## Ta3N (P-6m2)
HSE results
theoretical electronic band gap: 0.00 eV

## ordered Mg0.4Zn0.6S0.4Se0.6 (R3m)
r2SCAN50 results
theoretical electronic band gap: 5.37 eV

## BaSr2Al3Sn3H3 (R3)
rev-vdW-DF2 results
theoretical electronic band gap: 0.61 eV

## ordered Si0.5Ge0.5 (Pmna)
LDA results
theoretical electronic band gap: 0.41 eV
experimental value: Si0.5Ge0.5 (alloy, amorphous): optical gap 1.43 eV (film, hydrogenated a-Si,Ge:H, about 50 at.% Ge, magnetron sputtered, Tauc plot)

## NbWRu6Si4 (I4/mmm), +0.5% uniaxial deformation along [001]
HISS results
theoretical electronic band gap: 0.00 eV

## InAlBP3 (Pmn21)
HSE results
theoretical electronic band gap: 1.20 eV

## Pb2TeBr2 (R-3m), in the Pb2SeBr2 lattice
LDA results
theoretical electronic band gap: 1.55 eV

## CaLa2Se3 (P-3m1), in the BaLa2Se3 lattice
MS0 results
theoretical electronic band gap: 0.00 eV

## LiScAgGa (I-4m2)
SCAN results
remark: doubtful: the gap is so narrow that the bands may be crossed or inverted
theoretical electronic band gap: 0.11 eV

## KNaTeBr6 (P312), +0.5% uniaxial deformation along [11-20]
HSE results
theoretical electronic band gap: 3.29 eV

## VPd7 (I4/mmm), +2% [110] uniaxial strain, lateral dimensions fixed
HSE results
theoretical electronic band gap: 0.00 eV

## Ta2W5 (R-3m)
optB88-vdW results
theoretical electronic band gap: 0.00 eV

## ordered GaSe0.5S0.5 (R3m)
LDA results
theoretical electronic band gap: 0.00 eV

## Mg6SeS5 (P-62m)
LDA results
theoretical electronic band gap: 3.02 eV

## K2NiF4-type Ca2SiO4 (I4/mmm), sheared by +1.5% between the [001] and [100] axes
r²SCAN results
theoretical electronic band gap: 4.91 eV

## Mg3NBi (Pm-3m)
GGA-PBEsol results
theoretical electronic band gap: 0.65 eV

## LaYCu2O6 (R32)
HSEsol results
theoretical electronic band gap: 0.00 eV

## ordered MoGe0.5Sn0.5 (R-3m)
HSE results
theoretical electronic band gap: 0.00 eV

## 1T-TaS2 (P-3m1)
rVV10 results
theoretical electronic band gap: 0.00 eV

## Ta2AuAl (Cmm2), in the Ta2AuZn lattice
HSEsol+SOC results
theoretical electronic band gap: 0.00 eV

## CaIn4Sb2 (C2/m)
GGA-PBEsol results
theoretical electronic band gap: 0.00 eV

## BaCu2Sn2 (C2/m)
HSE results
theoretical electronic band gap: 0.00 eV

## ZrAu5Sb (P4/mmm)
HSE results
theoretical electronic band gap: 0.00 eV

## ordered Ta4Al0.5Ga0.5Ge (P422)
LDA results
theoretical electronic band gap: 0.00 eV